SrNiSi2 (R-3m), In substituting for Si, 1 in 16
functional: DFT (PBEsol)
substitution energy E_sub: 1.1 eV

Ni3Si (Pm-3m), Cd-on-Si substitution (CdSi), 1 in 8
functional: PET-OMAD-S (machine-learned potential)
substitution energy E_sub: 2.6 eV

ScInTe2 (R3m), As-on-Te substitution (AsTe) (site 1 of 2), 1 in 14
functional: r2SCAN+SOC
remark: doubtful: it includes the strain energy of another functional's geometry
substitution energy E_sub: 0.7 eV

InGa2N3 (Pmn21), Sn substituting for In, 1 in 4
functional: DFT-LDA
remark: doubtful: it includes the strain energy of another functional's geometry
substitution energy E_sub: 1.0 eV

RbSO2H (C2/m), Se-on-O substitution (SeO) (site 2 of 3), 1 in 16
functional: HSE06 hybrid DFT
remark: doubtful: the cell isn't fully relaxed
substitution energy E_sub: 3.5 eV

ZrTiFe2Ir2Al2 (P-4m2), Ru substituting for Fe, 1 in 8
functional: PET-OMat-S (machine-learned potential)
substitution energy E_sub: -0.7 eV

Mg5Sc6Al (Cmmm), Sn substituting for Mg (next to 6 Mg and 8 Sc), 1 in 15
functional: r2SCAN+D3(BJ)
substitution energy E_sub: -1.9 eV

WCl4 (C2/m), Te-on-Cl substitution (TeCl) (site 1 of 3), 1 in 24
functional: rVV10
substitution energy E_sub: 1.2 eV